First-principles data

formula, system, method, remark, 0 K thermochemical threshold energy [eV]
gas-phase ion-pair formation e⁻ + n-C3F7OCH3 → CH3OCFCF2CF3⁺ + F⁻ + e⁻, parent molecule: heptafluoropropyl methyl ether, ωB97M-V//ωB97X-D3(BJ), not checked against measurements, 9.21